DFT results

NiInSb (F-43m) by RPA@r2SCAN => energy of formation -0.20 eV/atom
CdPt<sub>3</sub> (Pm-3m), biaxially strained by -0.8% in the (001) plane by PET-MAD-S 1.6 (machine-learned potential) => volume 16.0 Å³/atom